r2SCAN run on PdPuOTe₂ (space group P4/nmm) finished: nearest neighbours (Pu–O) = 2.33 Å, nearest neighbours (Pd–Te) = 2.64 Å
r2SCAN run on LuOs₃B₂ (space group P6/mmm) finished: absorption of a small sphere in water (400 to 700 nm) = 17 μm²/μm³, absorption of a small sphere in water (700 to 1350 nm) = 5.6 μm²/μm³
HSE06 run on Tl3Zn2MnF9 (space group P-3m1) finished: calculated band gap = 4.61 eV
r2SCAN run on YPdPt₄ (space group F4̄3m) finished: reflectance (450 nm) = 62 %, reflectance (550 nm) = 66 %, reflectance (633 nm) = 60 %, reflectance (650 nm) = 58 %